Calculated properties

crystal, symmetry, method, density of states within about 0.2 eV of the Fermi level [states/eV per atom]
ordered Ta0.6Nb0.4C, Immm, r2SCAN-L, 0.337
BaPt3Cu2, P6/mmm, DFT (LDA), 0.502